Calculated properties

compound; symmetry; method; avg. distance from Fe to its 4 NNs [Å]
B4C2FeLu2Ni3; C222; DFT (LDA); 1.969
Co3Fe2NiP4; Pmm2; DFT-PBE; 2.183